compound	symmetry	case	functional	remark	result
AuCu₂Zn	No. 119	-	MACE-MPA-0 (machine-learned potential)	-	volume 14.1 Å3/atom
WSi₄C₅	No. 160	-	DFT (PBEsol)	doubtful: the cell's symmetry or starting geometry may have kept it from a lower structure	density of states within about 0.4 eV of the Fermi energy 0.267 states/eV per atom
ZnCN₂ (zinc cyanamide)	No. 122	mercury substitutional on zinc (Hg_Zn), 1-in-12 replacement	DFT-LDA	doubtful: it includes the strain energy of another functional's geometry	substitutional energy 2.37 eV
Y₆LaSbO₁₂	No. 148	-	TM	-	average electron effective mass 1.24 m_0
Y2VAsO8	I-4m2	neutral Y vacancy (site 1 of 2), 36-atom cell, from the pure elements	r2SCAN meta-GGA	-	E_form 16.89 eV
Mo₂VO₆	No. 136	-	r2SCAN meta-GGA	-	density of states within about 0.4 eV of the Fermi energy 0.398 states/eV per atom; spin polarization P close to the Fermi level 26.27 %; maximum site-projected spin moment 1.190 μB
ScIr2Ga4	R-3m	neutral Ir-on-Ga antisite (10-fold site), 49-atom cell, from the pure elements	vdW-DF2	doubtful: it includes the strain energy of another functional's geometry	E_form 0.35 eV
YbCu₂	No. 194	neutral antisite copper on the ytterbium sublattice (Cu_Yb), periodic cell with 36 atoms	GAM	doubtful	density of states within about 0.4 eV of the Fermi energy 0.433 states/eV per atom